Zn3NiRh2 (P-3m1)
functional: r2SCAN+rVV10
volume: 12.6 Å³/atom

ScCaB4 (P6/mmm)
functional: DFT (PBEsol)
volume: 10.8 Å³/atom